CuNi5S8 (space group F-43m) / r²SCAN / d ln μ/d ln V of the magnetic moment μ 5.64 / bulk modulus −V(∂P/∂V) 105 GPa
Sc4Co2RuSn (space group R-3m) / r²SCAN / d ln μ/d ln V of the magnetic moment μ 1.01 / bulk modulus −V(∂P/∂V) 99.6 GPa
Ag5OF4 (space group I4/m) / r²SCAN / d ln μ/d ln V of the magnetic moment μ 0.18 / bulk modulus −V(∂P/∂V) 75.6 GPa
Hf2NbFe (space group P4/mmm) / r²SCAN / d ln μ/d ln V of the magnetic moment μ 2.81 / bulk modulus −V(∂P/∂V) 138 GPa
MnCoIrSi (space group F-43m) / r²SCAN / d ln μ/d ln V of the magnetic moment μ 0.29 / bulk modulus −V(∂P/∂V) 240 GPa
WFe4Al (space group F-43m) / r²SCAN / d ln μ/d ln V of the magnetic moment μ 1.49 / bulk modulus −V(∂P/∂V) 172 GPa
MgCrPd14 (space group P4/mmm) / r²SCAN / d ln μ/d ln V of the magnetic moment μ 2.93 / bulk modulus −V(∂P/∂V) 169 GPa
Ag3Cr2TiSe6 (space group C2/m) / r²SCAN / d ln μ/d ln V of the magnetic moment μ 0.57 / bulk modulus −V(∂P/∂V) 48.2 GPa